compound; symmetry; theory; V/N [Å3/atom]
TaMo; Cmmm; EAM (force field); 16.6